Task: estimate the DD-r²SCAN result for the Ti_Si–V_N center in β-silicon nitride (ground-state configuration in each charge state) (remark: the supercell may bias an open shell's anisotropy; not checked against measurements).
Answer: lowest principal value of the elastic dipole (positive if it expands the crystal) (charge 0) -1.4 eV, middle principal value of the elastic dipole (positive if it expands the crystal) (charge 0) 3.2 eV and highest principal value of the elastic dipole (positive if it expands the crystal) (charge 0) 5.7 eV

Task: estimate the r²SCAN result for the Y_Hf–V_O center in zircon-type hafnium silicate (ground-state configuration in each charge state) (remark: not checked against measurements).
Answer: lowest principal value of the elastic dipole (positive if it expands the crystal) (charge +1, Fermi level at the valence band top) 6.2 eV, middle principal value of the elastic dipole (positive if it expands the crystal) (charge +1, Fermi level at the valence band top) 10.6 eV and highest principal value of the elastic dipole (positive if it expands the crystal) (charge +1, Fermi level at the valence band top) 19.1 eV

Task: estimate the HSE06 result for the Si_Al–Zn_Al center in alpha-alumina (ground-state configuration in each charge state) (remark: the supercell may bias an open shell's anisotropy; not checked against measurements).
Answer: lowest principal value of the elastic dipole (positive if it expands the crystal) (charge +1, Fermi level at the valence band top) -2.3 eV, middle principal value of the elastic dipole (positive if it expands the crystal) (charge +1, Fermi level at the valence band top) 1.3 eV and highest principal value of the elastic dipole (positive if it expands the crystal) (charge +1, Fermi level at the valence band top) 8.6 eV

Q: What does HSE06 give for the Be_Ga–Fe_Ga center in wurtzite gallium nitride in P6_3mc, no. 186 (ground-state configuration in each charge state) (remark: not checked against measurements)?
A: The lowest principal value of the elastic dipole (positive if it expands the crystal) (charge 0) is -7.1 eV, the middle principal value of the elastic dipole (positive if it expands the crystal) (charge 0) is -5.6 eV and the highest principal value of the elastic dipole (positive if it expands the crystal) (charge 0) is -2.2 eV.

Q: What does HSE06 give for the S_Si–Sb_Si center in silicon-I (ground-state configuration in each charge state)?
A: The lowest principal value of the elastic dipole (positive if it expands the crystal) (charge 0) is 2.5 eV, the middle principal value of the elastic dipole (positive if it expands the crystal) (charge 0) is 2.5 eV and the highest principal value of the elastic dipole (positive if it expands the crystal) (charge 0) is 11.8 eV.

Q: What does r²SCAN give for Mg on Si's site next to P on C's site in 4H-SiC in P63mc (in its lowest form at each charge) (remark: not checked against measurements)?
A: The lowest principal value of the elastic dipole (positive if it expands the crystal) (charge 0) is 18.7 eV, the middle principal value of the elastic dipole (positive if it expands the crystal) (charge 0) is 25.8 eV and the highest principal value of the elastic dipole (positive if it expands the crystal) (charge 0) is 31.0 eV.

Q: What does HSE06 give for the C_O–Nb_Zr center in monoclinic zirconia (ground-state configuration in each charge state) (remark: the supercell may bias an open shell's anisotropy; not checked against measurements)?
A: The lowest principal value of the elastic dipole (positive if it expands the crystal) (charge -2, Fermi level at the valence band top) is 0.5 eV, the middle principal value of the elastic dipole (positive if it expands the crystal) (charge -2, Fermi level at the valence band top) is 2.5 eV and the highest principal value of the elastic dipole (positive if it expands the crystal) (charge -2, Fermi level at the valence band top) is 10.8 eV.

Q: What does r²SCAN give for the Zr_Si–Li_i center in alpha-quartz silica in P3_221, no. 154 (ground-state configuration in each charge state) (remark: the supercell may bias an open shell's anisotropy; not checked against measurements)?
A: The lowest principal value of the elastic dipole (positive if it expands the crystal) (charge 0) is 3.0 eV, the middle principal value of the elastic dipole (positive if it expands the crystal) (charge 0) is 6.9 eV and the highest principal value of the elastic dipole (positive if it expands the crystal) (charge 0) is 19.0 eV.

Q: What does HSE06 give for the Be_Ga–Ti_Ga center in monoclinic gallium oxide (ground-state configuration in each charge state) (remark: the supercell may bias an open shell's anisotropy; not checked against measurements)?
A: The lowest principal value of the elastic dipole (positive if it expands the crystal) (charge -1, Fermi level at the valence band top) is -5.5 eV, the middle principal value of the elastic dipole (positive if it expands the crystal) (charge -1, Fermi level at the valence band top) is -4.4 eV and the highest principal value of the elastic dipole (positive if it expands the crystal) (charge -1, Fermi level at the valence band top) is -3.8 eV.

Q: What does DD-r²SCAN give for P on Si's site next to a vacancy of O in ZrSiO4 in I41/amd (in its lowest form at each charge) (remark: not checked against measurements)?
A: The lowest principal value of the elastic dipole (positive if it expands the crystal) (charge +1, Fermi level at the valence band top) is -10.4 eV, the middle principal value of the elastic dipole (positive if it expands the crystal) (charge +1, Fermi level at the valence band top) is -5.5 eV and the highest principal value of the elastic dipole (positive if it expands the crystal) (charge +1, Fermi level at the valence band top) is -3.4 eV.

Task: estimate the HSE06 result for interstitial Pd in zinc-blende GaAs in F-43m (in the lowest form on its migration path) (remark: a rival form or path lies close; the same calculation in r2SCAN missed its lab check).
Answer: lowest principal value of the elastic dipole (positive if it expands the crystal) (charge 0) 5.6 eV, middle principal value of the elastic dipole (positive if it expands the crystal) (charge 0) 7.1 eV and highest principal value of the elastic dipole (positive if it expands the crystal) (charge 0) 7.1 eV

Task: estimate the r²SCAN result for the C_O–W_Hf center in monoclinic hafnium oxide (ground-state configuration in each charge state) (remark: the supercell may bias an open shell's anisotropy; not checked against measurements).
Answer: lowest principal value of the elastic dipole (positive if it expands the crystal) (charge -2, Fermi level at the valence band top) 1.5 eV, middle principal value of the elastic dipole (positive if it expands the crystal) (charge -2, Fermi level at the valence band top) 3.5 eV and highest principal value of the elastic dipole (positive if it expands the crystal) (charge -2, Fermi level at the valence band top) 13.2 eV

Q: What does DD-r²SCAN give for the Li_Be–V_O center in wurtzite beryllium oxide in P6_3mc, no. 186 (ground-state configuration in each charge state) (remark: not checked against measurements)?
A: The lowest principal value of the elastic dipole (positive if it expands the crystal) (charge 0) is 5.1 eV, the middle principal value of the elastic dipole (positive if it expands the crystal) (charge 0) is 6.3 eV and the highest principal value of the elastic dipole (positive if it expands the crystal) (charge 0) is 7.0 eV.

Q: What does r²SCAN give for the C_O–Sr_Hf center in ordered Hf0.5Zr0.5O2 in Pc, no. 7 (ordered alloy, lowest-energy configuration for each charge state) (remark: not checked against measurements)?
A: The lowest principal value of the elastic dipole (positive if it expands the crystal) (charge 0) is 16.1 eV, the middle principal value of the elastic dipole (positive if it expands the crystal) (charge 0) is 23.8 eV and the highest principal value of the elastic dipole (positive if it expands the crystal) (charge 0) is 36.2 eV.

Task: estimate the HSEsol result for the Ca_Y–Hf_Y center in cubic yttrium oxide in Ia-3, no. 206 (ground-state configuration in each charge state) (remark: not checked against measurements).
Answer: lowest principal value of the elastic dipole (positive if it expands the crystal) (charge 0) -7.3 eV, middle principal value of the elastic dipole (positive if it expands the crystal) (charge 0) -5.7 eV and highest principal value of the elastic dipole (positive if it expands the crystal) (charge 0) -3.9 eV

Q: What does HSE06 give for the Be_In–Mg_In center in zincblende indium phosphide in F-43m, no. 216 (ground-state configuration in each charge state) (remark: the pair may not be bound)?
A: The lowest principal value of the elastic dipole (positive if it expands the crystal) (charge -2, Fermi level at the valence band top) is -12.1 eV, the middle principal value of the elastic dipole (positive if it expands the crystal) (charge -2, Fermi level at the valence band top) is -11.8 eV and the highest principal value of the elastic dipole (positive if it expands the crystal) (charge -2, Fermi level at the valence band top) is -11.4 eV.

Q: What does DD-r²SCAN give for W on Si's site in zinc-blende SiGe in F-43m (an ordered alloy, in its lowest form at each charge) (remark: the same atoms are lower as another defect; the spin is unsure; not checked against measurements)?
A: The lowest principal value of the elastic dipole (positive if it expands the crystal) (charge -1, Fermi level at the valence band top) is 2.8 eV, the middle principal value of the elastic dipole (positive if it expands the crystal) (charge -1, Fermi level at the valence band top) is 2.8 eV and the highest principal value of the elastic dipole (positive if it expands the crystal) (charge -1, Fermi level at the valence band top) is 5.1 eV.

Task: estimate the DD-r²SCAN result for C on O's site next to Ga on In's site in bixbyite In2O3 in Ia-3 (in its lowest form at each charge) (remark: not checked against measurements).
Answer: lowest principal value of the elastic dipole (positive if it expands the crystal) (charge +4, Fermi level at the valence band top) 13.1 eV, middle principal value of the elastic dipole (positive if it expands the crystal) (charge +4, Fermi level at the valence band top) 17.0 eV and highest principal value of the elastic dipole (positive if it expands the crystal) (charge +4, Fermi level at the valence band top) 26.6 eV

Task: estimate the HSE06 result for the Te_P–V_P center in zincblende gallium phosphide in F-43m, no. 216 (ground-state configuration in each charge state) (remark: not checked against measurements).
Answer: lowest principal value of the elastic dipole (positive if it expands the crystal) (charge 0) -8.9 eV, middle principal value of the elastic dipole (positive if it expands the crystal) (charge 0) -6.6 eV and highest principal value of the elastic dipole (positive if it expands the crystal) (charge 0) 7.5 eV

Task: estimate the r²SCAN result for Ni_Al in rhombohedral perovskite lanthanum aluminate (ground-state configuration in each charge state) (remark: rough, as the host's stress is far from linear; not checked against measurements).
Answer: lowest principal value of the elastic dipole (positive if it expands the crystal) (charge +1, Fermi level at the valence band top) -1.2 eV, middle principal value of the elastic dipole (positive if it expands the crystal) (charge +1, Fermi level at the valence band top) -0.2 eV and highest principal value of the elastic dipole (positive if it expands the crystal) (charge +1, Fermi level at the valence band top) -0.2 eV

Task: estimate the GGA-PBEsol result for S on Nb's site in Nb in Im-3m (remark: this method missed its lab check).
Answer: lowest principal value of the elastic dipole (positive if it expands the crystal) -6.2 eV, middle principal value of the elastic dipole (positive if it expands the crystal) -6.2 eV and highest principal value of the elastic dipole (positive if it expands the crystal) -1.4 eV

Q: What does DD-r²SCAN give for Nb_Zn in zincite (zinc oxide) (ground-state configuration in each charge state) (remark: not checked against measurements)?
A: The lowest principal value of the elastic dipole (positive if it expands the crystal) (charge +3, Fermi level at the valence band top) is 13.1 eV, the middle principal value of the elastic dipole (positive if it expands the crystal) (charge +3, Fermi level at the valence band top) is 20.7 eV and the highest principal value of the elastic dipole (positive if it expands the crystal) (charge +3, Fermi level at the valence band top) is 20.7 eV.

Q: What does DD-r²SCAN give for Os_Ge in rutile germanium dioxide in P4_2/mnm, no. 136 (ground-state configuration in each charge state) (remark: the supercell may bias an open shell's anisotropy; not checked against measurements)?
A: The lowest principal value of the elastic dipole (positive if it expands the crystal) (charge 0) is 5.2 eV, the middle principal value of the elastic dipole (positive if it expands the crystal) (charge 0) is 9.8 eV and the highest principal value of the elastic dipole (positive if it expands the crystal) (charge 0) is 16.8 eV.

Task: estimate the HSE06 result for Os_Ga in CuAu-type In0.5Ga0.5As (ordered alloy, lowest-energy configuration for each charge state) (remark: not checked against measurements).
Answer: lowest principal value of the elastic dipole (positive if it expands the crystal) (charge +1, Fermi level at the valence band top) -2.5 eV, middle principal value of the elastic dipole (positive if it expands the crystal) (charge +1, Fermi level at the valence band top) -0.2 eV and highest principal value of the elastic dipole (positive if it expands the crystal) (charge +1, Fermi level at the valence band top) -0.2 eV